## the gas-phase ion-pair formation e⁻ + SiH(NSi2H6) → Si(NSi2H6)⁺ + H⁻ + e⁻
CCSD(T)//ωB97X-D3(BJ) results
remark: not checked against measurements
thermochemical threshold energy at 0 K: 8.80 eV

## BO adsorbed on Al/Rh-terminated RhAl(110)
rev-vdW-DF2 results
net Bader charge on the adsorbate: -0.33 e
work function change on adsorption (one adsorbate per 1.01 nm²): 0.68 eV
highest harmonic wavenumber of the adsorbate: 1712 cm-1

## self-trapped holes (a peroxide at charge +2) in amorphous In-Ga-Zn oxide (In:Ga:Zn = 10:1:1), on atoms within a few Å of an O site at the top of the valence band, originally bonded to Ga at 1.90 Å, Zn at 2.07 Å, In at 2.20 Å, In at 2.27 Å
HISS results
remark: a learned potential made the glass; not checked against measurements, and a related check on crystals missed; one site in one model
transition level below conduction band (+2/0): 1.35 eV
transition level above valence band (+2/0): 1.49 eV

## amorphous WO3 slab with a surface OH density of 4.1 per nm², modeling the native oxide on tungsten, reaction MoOF4 → MoOF3* + F*, 1.46 nm² surface unit cell, gas-phase pressure of 10 Pa
transition-state theory on r2SCAN+rVV10 results
remark: this method missed its lab check on sticking probabilities; one patch of a glass that a learned potential made; other bonds change too; the product can fall back, so it assumes a further step that takes 1 s; with estimated vibrations
log10 of the net rate per site in s⁻¹, ignoring competing reactions (150 °C): -3.4
log10 of the net rate per site in s⁻¹, ignoring competing reactions (250 °C): -5.2
log10 of the net rate per site in s⁻¹, ignoring competing reactions (350 °C): -6.5
log10 of the net rate per site in s⁻¹, ignoring competing reactions (450 °C): -7.4

## the gas-phase dissociation In(allyl)⁺ → In + allyl⁺
ωB97M-V//ωB97X-D3(BJ) results
remark: not checked against measurements
dissociation energy at 0 K: 2.99 eV

## gallium zinc oxide (amorphous, 2 Ga per 1 Zn), O atom (bonded to 3 Ga; 2.22 Å from the defect) at an O vacancy holding two H (charge +2; as one H on metal and a hydroxyl; the missing O was bonded to 3 Ga; nearest metals Ga at 1.6 Å, Ga at 2.0 Å, Ga at 2.3 Å, Zn at 3.1 Å and Ga at 3.2 Å)
r2SCAN results
remark: not checked against measurements; a learned potential made the glass; without the cell's charged background, about 0.2 eV higher per unit of positive charge; with the core hole its sign may differ
initial-state O 1s binding-energy shift (relative to its element's mean in the defect-free film): 0.88 eV
initial-state O 1s binding-energy shift (relative to the same atom without the defect): 1.01 eV

## monoclinic HfO2 (P21/c), Mo in an interstitial position, q = -3, S = 1/2, approximately C1 symmetry
PBEsol on HSE06 geometries results
remark: this charge is never the stable one
net spin on all the Hf atoms: 0.23 electrons
net spin on all the Mo atoms: 0.46 electrons
net spin on all the O atoms: 0.31 electrons

## Y single atom on pristine 1H-phase MoTe2 monolayer, free-standing
RPBE on r2SCAN+rVV10 geometries results
remark: not checked against measurements; a trap on the path costs more to leave; assumes that the spin changes freely
barrier to pass through the sheet from where it lands: 1.19 eV